Calculated properties

Calculations on Ba₄SbSe₂Br in I4/mmm with r2SCAN meta-GGA yield a lattice constant a of 6.794 Å and a c-axis lattice parameter of 13.63 Å.
Calculations on a (10-11) slab of Al₆Cu₇ in R-3m (slab thickness = 12.4 Å) with r2SCAN meta-GGA yield a DOS within ~0.2 eV of E_F of 0.265 states/eV per atom.
With r2SCAN meta-GGA, we obtain for a (11-20) slab of Pd₂Te₃ in R-3m (slab thickness = 8.2 Å) a ⟨d_NN⟩ of 2.616 Å, a slab thickness d between the centres of the outermost atoms of 6.417 Å and a minimum nearest-neighbour distance of 2.570 Å.
With r2SCAN meta-GGA, we obtain for GeSiO₄ in I4₁md a lattice constant a of 6.081 Å and a c-axis lattice parameter of 5.544 Å.
With DFT (PBEsol), we obtain for a (100) slab of alpha-HoSF (slab thickness = 5.6 Å) a max. atomic spin moment m_s of 3.788 μB.
With HSE06 hybrid DFT, we obtain for the (100) surface of TiNi5Cu2 in I4/mmm (9.0 Å film) a theoretical energy band gap of 0.00 eV.
With r²SCAN+D3(BJ)+SOC, we obtain for a 2D form of TeSe₂ in C2 (layer count 3) an electron affinity of 3.99 eV.
With r²SCAN+rVV10, we obtain for a neutral Mo monovacancy in VMo₂O₆ in P4₂/mnm (36 atoms per supercell, pure elements as reference) (remark: doubtful: it includes the strain energy of another functional's geometry) a ΔE_f of 3.16 eV.
With rSCAN, we obtain for BiHg₃I₃ in Pm (remark: doubtful: it includes the strain energy of another functional's geometry) a ΔH_f of -0.32 eV per atom.
With HSE06 hybrid DFT, we obtain for SrIr2In2 in I4/mmm a DOS within ~0.2 eV of E_F of 0.336 states/eV per atom.
Calculations on a neutral Cd monovacancy in CdThNAs in R-3m (supercell of 32 atoms) with r2SCAN meta-GGA yield an avg. 1NN radial relaxation around the defect (+ outward, − inward) of -0.170 Å and a largest atomic shift in the host crystal of 0.267 Å.
With r²SCAN+SOC, we obtain for a (11-20) slab of PdPt in P-6m2 (slab thickness = 9.5 Å) (remark: doubtful) a DOS within ~0.2 eV of E_F of 1.732 states/eV per atom.
Calculations on Ga₂Al₂Se₃S₂ in Cm with MACE-MPA-0 (machine-learned potential) yield an arithmetic mean of the Voigt and Reuss shear moduli of 16.25 GPa, a VRH Young's modulus of 43.42 GPa, a Γ-point frequency of the computational cell's topmost phonon branch of 315.4 cm^-1, a mixing energy relative to Al₄Se₃S₂ and Ga₄Se₃S₂ in the C2/m structure of -32.56 meV atom⁻¹, a VRH Poisson's ratio of 0.336 and an aggregate compressional wave velocity V_P of 3.932 km s⁻¹.
Calculations on a (100) slab of HgTl₂Br₄ in C2/m (slab thickness = 11.8 Å) with HSE06 hybrid DFT yield a surface energy γ of 0.12 J/m².
With HSE06 hybrid DFT, we obtain for the (001) surface of Ca2NF in Fd-3m (9.9 Å film) a theoretical lowest direct band-gap energy E_dir of 2.109 eV.
With HSE06 hybrid DFT, we obtain for Re replacing Ta in M-type TaGdO₄ (25% Re substitution) a theoretical HOMO-LUMO energy gap ΔE_HL of 2.344 eV, a net spin magnetization integrated over the cell of 30 μB and a max. atomic spin moment m_s of 6.955 μB.